Calculated properties

Compound, Symmetry, Functional, Remark, E_f [eV/atom]
Hf3VC3N, R3m, r²SCAN+D3(BJ), -, -1.21
HfZr2Ni4Ge2Si2, Immm, LDA, doubtful: it includes the strain energy of another functional's geometry, -0.89
Y3Cu4Al2, C2/m, r²SCAN+SOC, -, -0.38
Zr4RhGa, P4/mcc, PBEsol, -, -0.52
GeSi6C7, Imm2, PBEsol, -, -0.18
Nb5MoSi2, P-4m2, PBEsol, -, -0.44
CaAuAl, Pnma, MACE-MPA-0 (machine-learned potential), -, -0.69
Y4PtAl3, Pmm2, HSE06, doubtful: it includes the strain energy of another functional's geometry, -0.74
Hg2Zn5S4Se3, R3m, N12, doubtful: it includes the strain energy of another functional's geometry, -0.49
Mg3Hg3Se4Te2, P3m1, AM05, -, -0.67
NbOBr2, C2, r²SCAN+rVV10, doubtful: it includes the strain energy of another functional's geometry, -1.95
Cs2N3Cl, P4/mbm, PBEsol, -, -0.83